Simulation summary

- Ba2Ag4InSn3 (P-4m2, tetragonal): vdW-DF-cx density of states within about 0.2 eV of the Fermi level 0.471 states/eV per atom
- ScNbP2 (P4/mmm, tetragonal): GGA-PBEsol density of states within about 0.2 eV of the Fermi level 0.520 states/eV per atom, mean Fermi velocity 6.180 10⁵ m/s
- NbMo2SiN2 (P4mm, tetragonal): TM density of states within about 0.2 eV of the Fermi level 0.689 states/eV per atom
- HfPd (P4/nmm, tetragonal), biaxially strained by +3% in the (110) plane: v2-sregTM density of states within about 0.2 eV of the Fermi level 0.905 states/eV per atom, mean Fermi velocity 2.302 10⁵ m/s
- TiIr2 (Fd-3m): GGA-PBEsol density of states within about 0.2 eV of the Fermi level 1.236 states/eV per atom, shear modulus (Hill average) 131.4 GPa, Young's modulus (Hill average) 339.7 GPa, energy relative to the Cmmm structure 427.0 meV/atom, Poisson's ratio (Hill average) 0.293, longitudinal speed of sound in a polycrystal 5.396 km/s
- LaNiGeN (P4/nmm): GGA-PBEsol density of states within about 0.2 eV of the Fermi level 0.502 states/eV per atom
- RhPdAs (P4/nmm, tetragonal), +1.6% axial strain along [100] at fixed cross-section: GGA-PBEsol density of states within about 0.2 eV of the Fermi level 0.150 states/eV per atom, energy relative to the unstrained cell 2.702 meV/atom, uniaxial stress, positive in tension 3.643 GPa
- SrCa3Ni4 (P3m1, trigonal): HISS density of states within about 0.2 eV of the Fermi level 0.588 states/eV per atom, spin polarisation near the Fermi level -19.43 %, largest spin moment on one atom 0.529 μB
- CaMgPd2Si2 (P-3m1, trigonal), +1% uniaxial strain parallel to [11-20]: r²SCAN density of states within about 0.2 eV of the Fermi level 0.392 states/eV per atom, energy relative to the unstrained cell 0.879 meV/atom, uniaxial stress, positive in tension 1.440 GPa
- PtPd2Tl (P4/mmm, tetragonal): r²SCAN density of states within about 0.2 eV of the Fermi level 0.812 states/eV per atom, mean Fermi velocity 3.590 10⁵ m/s
- Pt3Au2Ga2 (R-3m, rhombohedral): HISS density of states within about 0.2 eV of the Fermi level 0.343 states/eV per atom, shear modulus (Hill average) 30.98 GPa, Young's modulus (Hill average) 87.37 GPa, Poisson's ratio (Hill average) 0.410, longitudinal speed of sound in a polycrystal 3.543 km/s, transverse speed of sound in a polycrystal 1.382 km/s
- CeAuGe (P63mc): r²SCAN (remark: doubtful: the average over energy may be far from the value at the Fermi level itself, and can even change the other way) density of states within about 0.2 eV of the Fermi level 2.841 states/eV per atom
- BaPtHgGa2 (I-4m2, tetragonal): r²SCAN density of states within about 0.2 eV of the Fermi level 0.501 states/eV per atom
- BaNi2Ge (P6_3/mmc, hexagonal): LDA density of states within about 0.2 eV of the Fermi level 0.817 states/eV per atom
- Co3Ni (R-3m): r²SCAN+SOC density of states within about 0.2 eV of the Fermi level 0.872 states/eV per atom, largest spin moment on one atom 1.852 μB, largest orbital moment on one atom, in size 0.068 μB
- Ba2FePbS6 (P4/mmm, tetragonal): GGA-PBEsol density of states within about 0.2 eV of the Fermi level 0.658 states/eV per atom, spin polarisation near the Fermi level -23.95 %, largest spin moment on one atom 2.744 μB
- MoWSb3 (Cm, monoclinic), under 1 GPa: SOGGA11 density of states within about 0.2 eV of the Fermi level 0.437 states/eV per atom
- Nb4PbGaC2 (P-6m2, hexagonal): r²SCAN density of states within about 0.2 eV of the Fermi level 0.441 states/eV per atom
- MgY3Al2 (P4/mmm, tetragonal): vdW-DF2 density of states within about 0.2 eV of the Fermi level 0.607 states/eV per atom
- TiNi4Al5 (P4/mmm), +1% biaxial strain in the (001) plane: TPSS density of states within about 0.2 eV of the Fermi level 0.496 states/eV per atom, energy relative to the unstrained cell 1.463 meV/atom, mean in-plane stress, positive in tension 2.016 GPa
- MnRuSe2 (P-4m2): MS0 (remark: doubtful) density of states within about 0.2 eV of the Fermi level 0.459 states/eV per atom, mean Fermi velocity 4.367 10⁵ m/s, spin polarisation near the Fermi level 21.76 %, largest spin moment on one atom 3.107 μB
- WIr (Cmmm, orthorhombic), +1.5% shear, axes [001] and [100]: r²SCAN+rVV10 density of states within about 0.2 eV of the Fermi level 0.696 states/eV per atom, mean Fermi velocity 4.162 10⁵ m/s
- Ru2PtPdNi4 (Pmm2, orthorhombic), in the unit cell of Fe2PtPdNi4: LDA density of states within about 0.2 eV of the Fermi level 1.670 states/eV per atom
- Sn4Se5 (I4/m, tetragonal), +4.5% shear, axes [100] and [001]: revTPSS density of states within about 0.2 eV of the Fermi level 0.497 states/eV per atom